Calculated properties

[r2SCAN] tetragonal Al2 Sn1 Te1 (space group I-42d): volume per atom = 30.3 A^3/atom
[r2SCAN] rhombohedral Al5 As3 In2 P4 (space group R3m), neutral vacancy on the arsenic sublattice (VAs) (site 3 of 3), 42 atoms/cell: mean outward displacement of first-shell atoms from the defect site = -0.314 Å, greatest distance moved by any host atom = 0.471 Å
[r²SCAN+rVV10] monoclinic Nb3 S8 W1 (space group Cm), neutral vacancy on the sulfur sublattice (VS) (site 7 of 8), supercell size: 36 atoms, reference: pure elements (remark: doubtful: it includes the strain energy of another functional's geometry): defect formation enthalpy ΔHf = 2.52 eV
[MS-PBEl] monoclinic Cd1 Se1 Te1 Zn1 (space group Cc), (010) surface plane, film 17.2 angstroms in thickness (remark: doubtful: it includes the strain energy of another functional's geometry): surface energy per unit area = 0.22 J/m²
[MS-PBEl] tetragonal Sc1 V2 (space group I4/mmm), (110) surface plane, film 11.2 angstroms in thickness: density of states within about 0.2 eV of the Fermi energy = 1.132 states/eV per atom
[HSE06] DyMn2Ge2 (space group I4/mmm): calculated Eg = 0.00 eV
[vdW-DF-C09] hexagonal Al2 C1 (space group P63/mmc), (10-10) surface plane, film 13.5 angstroms in thickness: surface energy per unit area = 1.58 J/m²
[r2SCAN] monoclinic In2 Te3 (space group Cm), selenium atom occupying a tellurium lattice site (SeTe) (3-fold site), 1 of 21 replaced: calculated largest Eg near the Fermi energy = 0.500 eV, calculated E_LUMO − E_HOMO = 0.500 eV; vs experiment: undoped In2 Te3 (F-43m): band gap = 1.2 eV